Calculations on SrZnCl4(001) (space group I41/a) (7.1 Å thick) with PBEsol yield a surface energy of 0.21 J/m².
With r2SCAN, we obtain for NiSbTe(001) (space group P213) (9.4 Å thick) a surface energy of 0.43 J/m².
Calculations on SrRhNiGa2(100) (space group I-4m2) (6.2 Å thick) with r2SCAN yield a surface energy of 1.26 J/m².
Calculations on the (110) surface of ZrAg5 (space group P4/mmm) (8.3 Å film) with EAM (force field) yield a surface energy of 1.15 J/m².
With r2SCAN, we obtain for TaV2W3(101) (space group P4/mmm) (11.8 Å thick) a surface energy of 3.28 J/m².
Calculations on PtPd3Cu3(10-11) (space group R-3) (11.0 Å thick) with r2SCAN yield a surface energy of 1.84 J/m².
Calculations on BaAuO2(11-20) (space group P63/mmc) (10.5 Å thick) with PBEsol yield a surface energy of 0.39 J/m².
Calculations on Sc2AsTe(11-20) (space group P63/mmc) (7.8 Å thick) with PBEsol yield a surface energy of 1.17 J/m².
Calculations on the (100) surface of MgCdZn3Te5 (space group Imm2) (8.8 Å film) with WC (remark: doubtful: it includes the strain energy of another functional's geometry) yield a surface energy of 0.35 J/m².
With HSE06, we obtain for Fe5Ir(010) (space group Cmmm) (17.3 Å thick) (remark: doubtful: it includes the strain energy of another functional's geometry) a surface energy of 1.98 J/m².
Calculations on the (11-20) surface of RaO (space group P63/mmc) (11.6 Å film) with PET-MAD-S 1.6 (machine-learned potential) (remark: doubtful) yield a surface energy of 0.07 J/m².
Calculations on ScAuZnAl(110) (space group F-43m) (4.5 Å thick) with r2SCAN+D3(BJ)-ATM+SOC yield a surface energy of 1.38 J/m².
Calculations on the (100) surface of Fe3Ni2 (space group Pmna) (8.0 Å film) with EAM (force field) yield a surface energy of 1.56 J/m².
Calculations on ZnVO3(001) (space group P-1) (15.0 Å thick) with r2SCAN yield a surface energy of 0.56 J/m².
With PET-OMAD-S (machine-learned potential), we obtain for HfTi4MoN6(100) (space group C2/m) (13.6 Å thick) a surface energy of 2.63 J/m².
Calculations on TaRuRhGa(100) (space group I-4m2) (4.1 Å thick) with PET-OMAD-S (machine-learned potential) yield a surface energy of 2.21 J/m².